Computed values

crystal, case, theory, remark, energy of interstitial or interstitialcy Ag above the most favourable Ag configuration there [eV]
Ag diffusion along the coincidence interface of Cu(111) with Al-terminated α-Al2O3(0001), "matched at 13:4 surface cells, rotated by 13.9°, Al2O3 strained by -4.2% and -4.2%", DFT (PBEsol), "the same calculation in r2SCAN missed its lab check; an idealized interface; metastable, as the host can rebuild around the defect; the cell's two interfaces act on each other across the thin layer", 0.80